Calculated properties

## Gd<sub>3</sub>BiO<sub>3</sub>(100) (C2/m)/PbTe(110) (Fm-3m)
r2SCAN+rVV10 results
ideal work of separation: 0.731 J/m2
minimum distance across the interface d<sub>min</sub>: 2.48 angstrom
dipole potential step across the interface: -0.839 eV

## AlN(11-20) (P6<sub>3</sub>mc)/SiGe(110) (F-43m)
r2SCAN+rVV10 results
ideal work of separation: 1.93 J/m2
minimum distance across the interface d<sub>min</sub>: 1.79 angstrom
dipole potential step across the interface: -1.22 eV

## R-3m CdCl2(0001) on P63/mmc MoSe2(0001)
r2SCAN+rVV10 results
ideal work of separation: 0.227 J/m2
minimum distance across the interface d<sub>min</sub>: 3.56 angstrom
dipole potential step across the interface: -0.0417 eV

## R-3m Bi(01-12) on C2/c Ta2O5(100)
r2SCAN+rVV10 results
remark: this method failed a lab check: work of separation
ideal work of separation: 0.438 J/m2

## Ca(100) (Fm-3m)/HfMo<sub>2</sub>(100) (Fd-3m)
r2SCAN+rVV10 results
ideal work of separation: 2.33 J/m2
minimum distance across the interface d<sub>min</sub>: 3.04 angstrom
CPD: -0.892 eV

## Pt(100) (Fm-3m)/Ga<sub>4</sub>GeO<sub>8</sub>(20-1) (C2/m)
r2SCAN+rVV10 results
remark: this method failed a lab check: work of separation
ideal work of separation: 0.638 J/m2

## YSi<sub>2</sub>(10-11) (P6/mmm)/AlGaN<sub>2</sub>(010) (Pmc2<sub>1</sub>) [wurtzite (10-10)]
r2SCAN+rVV10 results
remark: this method failed a lab check: work of separation
ideal work of separation: 1.93 J/m2

## CaO(100) (Fm-3m)/Na<sub>2</sub>HgO<sub>2</sub>(001) (I4/mmm)
r2SCAN+rVV10 results
ideal work of separation: 1.25 J/m2
minimum distance across the interface d<sub>min</sub>: 2.26 angstrom
dipole potential step across the interface: 1.31 eV

## CdSnAs<sub>2</sub>(101) (I-42d)/ZrSiO<sub>4</sub>(100) (I4<sub>1</sub>/amd)
r2SCAN+rVV10 results
ideal work of separation: 0.551 J/m2
minimum distance across the interface d<sub>min</sub>: 2.37 angstrom
dipole potential step across the interface: 0.115 eV

## NaI(100) (Fm-3m)/PbSe(100) (Fm-3m)
r2SCAN+rVV10 results
ideal work of separation: 0.476 J/m2
minimum distance across the interface d<sub>min</sub>: 3.06 angstrom
dipole potential step across the interface: -0.0977 eV

## MgAl<sub>2</sub>Se<sub>4</sub>(0001) (R-3m)/YOF(0001) (R-3m)
r2SCAN+rVV10 results
ideal work of separation: 0.365 J/m2
minimum distance across the interface d<sub>min</sub>: 3.30 angstrom
dipole potential step across the interface: -0.265 eV

## P63/mmc Ti2AlC(0001) on Fd-3m HfMo2(111)
r2SCAN+rVV10 results
ideal work of separation: 5.41 J/m2
minimum distance across the interface d<sub>min</sub>: 2.78 angstrom
CPD: 0.0422 eV